[DFT (PBEsol)] Na6GeS in P-6m2: mean atomic volume = 25 A^3/atom